Task: estimate the TASK result for V_C near the interface of SiO₂ on the polar faces of 4H-SiC, model 3 (6.4 Å into the 4H-SiC from interface 1, the Si face, (0001), of 4H-SiC against SiO2, at a site bonded to 4 Si) (remark: one site in one model; the same calculation in HSE06 missed its lab check).
Answer: Hubbard U of the defect level, U_eff, with q = +1 as the middle charge state 0.05 eV, Hubbard U of the defect level, U_eff, with q = 0 as the middle charge state 1.20 eV and Hubbard U of the defect level, U_eff, with q = -1 as the middle charge state -0.16 eV

Task: estimate the HSE06 hybrid DFT result for Ge on Hf's site near the interface of monoclinic HfO2(001) on amorphous SiO2 (0.5 Å into the monoclinic HfO2 from interface 2, at a site bonded to 7 O) (remark: one site in one model; includes a wider rearrangement of the stack; this method missed its lab check).
Answer: Hubbard U of the defect level, U_eff, with q = 0 as the middle charge state 3.94 eV